First-principles data

RbLiPu2Br8 (P2/m, monoclinic) / r2SCAN+rVV10 / Li–Br nearest-neighbor distance 2.70 Å / Pu–Br nearest-neighbor distance 2.81 Å / Rb–Br nearest-neighbor distance 3.24 Å
Pa2O2Se (P-3m1, trigonal) / r2SCAN meta-GGA / Pa–O nearest-neighbor distance 2.32 Å / Pa–Se nearest-neighbor distance 2.98 Å
LaPd8P2 (C2/m, monoclinic) / r2SCAN meta-GGA / Pd–P nearest-neighbor distance 2.27 Å / La–Pd nearest-neighbor distance 3.15 Å
LuAlO3 (P63/mmc) / r2SCAN meta-GGA / Al–O nearest-neighbor distance 1.82 Å / Lu–O nearest-neighbor distance 2.21 Å
Sr6Ca2Mn3Fe5O24 (P2) / r2SCAN+U / Fe–O nearest-neighbor distance 1.89 Å / Mn–O nearest-neighbor distance 1.89 Å / Ca–O nearest-neighbor distance 2.50 Å / Sr–O nearest-neighbor distance 2.58 Å
Tl4Ce3ScS8 (R-3m) / r2SCAN+rVV10 / Sc–S nearest-neighbor distance 2.66 Å / Ce–S nearest-neighbor distance 2.83 Å / Tl–S nearest-neighbor distance 3.19 Å
ScZnGa2 (Cmcm) / r2SCAN meta-GGA / shortest Ga–Ga bond length 2.54 Å / Zn–Ga nearest-neighbor distance 2.59 Å / Sc–Ga nearest-neighbor distance 2.85 Å
C14H16N6O2 (Cc) / r2SCAN+rVV10 / H–N nearest-neighbor distance 1.03 Å / H–O nearest-neighbor distance 1.03 Å / C–H nearest-neighbor distance 1.08 Å / C–O nearest-neighbor distance 1.23 Å / C–N nearest-neighbor distance 1.29 Å
Zr3AlC (Pm-3m) / r2SCAN meta-GGA / Zr–C nearest-neighbor distance 2.26 Å / Zr–Al nearest-neighbor distance 3.19 Å
La3PdAg (C2/m, monoclinic) / r2SCAN meta-GGA / shortest Ag–Ag bond length 2.81 Å / shortest Pd–Pd bond length 2.81 Å / La–Pd nearest-neighbor distance 2.85 Å
CuNpSe2 (P21/c) / r2SCAN meta-GGA / Cu–Se nearest-neighbor distance 2.44 Å / Np–Se nearest-neighbor distance 2.95 Å
SrCaLa2 (R3m, rhombohedral) / r2SCAN meta-GGA / shortest La–La bond length 3.73 Å / shortest Ca–Ca bond length 3.96 Å / shortest Sr–Sr bond length 3.96 Å